DFT results

Crystal & Space group & Case & Method & Remark & Substitution energy E_sub [eV] \\
\hline
Nb3In & No. 123 & mercury atom occupying an indium lattice site (Hg_In), 1/8 substitution & optB88-vdW & doubtful: it includes the strain energy of another functional's geometry & 0.34 \\
monoclinic Ga2S3 & Cc & Hg substituting for Ga (site 1 of 2), 1 in 16 & GGA-PBEsol & - & 2.21 \\
Hf3S3Se2Te & No. 156 & bismuth atom occupying a tellurium lattice site (Bi_Te), 1/4 substitution & PET-OMat-S (machine-learned potential) & doubtful: it includes the strain energy of another functional's geometry & 1.30 \\
MoCo3Si4 & No. 146 & aluminum atom occupying a silicon lattice site (Al_Si) (next to 6 Co, 1 Mo and 6 Si), 1/16 substitution & GGA-PBEsol & - & 0.28 \\
Bi3Se4 & R-3m & Ti substituting for Bi (site 1 of 2), 1 in 12 & optPBE-vdW & doubtful: it includes the strain energy of another functional's geometry & -0.75 \\
rutile VO2 & - & cadmium atom occupying a vanadium lattice site (Cd_V), 1/8 substitution & OFR2 & doubtful: it includes the strain energy of another functional's geometry & 4.60 \\
chalcopyrite AgInS2 & No. 122 & lead atom occupying an indium lattice site (Pb_In), 1/8 substitution & LDA & doubtful: it includes the strain energy of another functional's geometry & 1.35 \\
TiCu2 & No. 191 & zirconium atom occupying a titanium lattice site (Zr_Ti), 1/9 substitution & HSE & - & -0.06 \\
Co4Si5 & No. 11 & ruthenium atom occupying a cobalt lattice site (Ru_Co) (site 1 of 4), 1/16 substitution & GGA-PBEsol & - & 0.51 \\
Cu3AsSe4 & No. 121 & sulfur atom occupying a selenium lattice site (S_Se), 1/16 substitution & r²SCAN & - & -0.18 \\
Ca3Pd4Sn2 & C2/m & Si substituting for Sn, 1 in 8 & GGA-PBEsol & - & 0.03 \\
TiIrCuAl & No. 216 & cobalt atom occupying an iridium lattice site (Co_Ir), 1/8 substitution & r²SCAN & - & 1.43 \\
C15 NbCo2 & No. 227 & cadmium atom occupying a niobium lattice site (Cd_Nb), 1/8 substitution & GGA-PBEsol & doubtful: the cells may be in different spin or electronic states, so their differences needn't come from the stated change & 1.00 \\
CuIn2PSe2 & I-4m2 & Cd substituting for Cu, 1 in 5 & N12 & - & 0.22 \\
Sc2Pt4AlSi3 & No. 115 & indium atom occupying a silicon lattice site (In_Si) (8-fold site), 1/12 substitution & r²SCAN & - & 0.97 \\
ZrTaCo4 & No. 216 & iridium atom occupying a cobalt lattice site (Ir_Co), 1/16 substitution & r²SCAN & - & -0.97 \\